Simulation summary

1. In₂NiCo in #123, biaxially strained by -2.4% in the (001) plane, cell otherwise fixed: MACE-MPA-0 (machine-learned potential) strain energy per atom 15.94 meV per atom, mean in-plane normal stress in the tension-positive convention -7.413 GPa
2. InAg₄Y in #216, biaxially strained by -0.5% in the (001) plane: PET-MAD-S 1.6 (machine-learned potential) strain energy per atom 0.364 meV per atom, mean in-plane normal stress in the tension-positive convention -0.556 GPa
3. wurtzite zinc selenide, biaxially strained by +0.75% in the (0001) plane: Stillinger-Weber (force field) strain energy per atom 0.891 meV per atom, mean in-plane normal stress in the tension-positive convention 0.847 GPa
4. Sn₂CuAu in #156, under uniaxial strain of +2% in the [0001] direction, other dimensions fixed: LDA (remark: doubtful) strain energy per atom 4.568 meV per atom
5. Sn₂SiGe₃ in #44, biaxially strained by +0.5% in the (001) plane: GFN1-xTB (tight binding) strain energy per atom 0.408 meV per atom, mean in-plane normal stress in the tension-positive convention 0.433 GPa
6. Ti₅PbBa₄O₁₅ in #123, uniaxial strain ∥ [110]: -0.5%: GGA-PBE strain energy per atom 0.321 meV per atom, uniaxial stress (+ tensile, − compressive) -1.330 GPa
7. GeSiO₄ in #109, biaxially strained by +1% in the (001) plane: CHGNet 0.3.0 (machine-learned potential) strain energy per atom 1.958 meV per atom, mean in-plane normal stress in the tension-positive convention 3.466 GPa
8. Mg4TeO7 in F-43m, -2.4% biaxial strain in the (001) plane: PET-OMat-S (machine-learned potential) strain energy per atom 5.570 meV per atom, mean in-plane normal stress in the tension-positive convention -2.827 GPa
9. AlGa₂In₂Sb₅ in #160, biaxially strained by +1.5% in the (0001) plane: MACE-MPA-0+D3(BJ) (machine-learned potential) strain energy per atom 4.283 meV per atom, mean in-plane normal stress in the tension-positive convention 1.443 GPa
10. GaAu₅ in #155, biaxially strained by +2% in the (11-20) plane, cell otherwise fixed: MACE-MPA-0 (machine-learned potential) strain energy per atom 9.569 meV per atom, mean in-plane normal stress in the tension-positive convention 3.965 GPa
11. MoSTe in P-3m1, +1.6% biaxial strain in the (0001) plane, other dimensions held: LDA strain energy per atom 7.422 meV per atom, mean in-plane normal stress in the tension-positive convention 3.478 GPa
12. NbNa₃O₈ in #121, biaxially strained by +2% in the (001) plane: PET-OMAD-S (machine-learned potential) strain energy per atom 3.716 meV per atom, mean in-plane normal stress in the tension-positive convention 2.282 GPa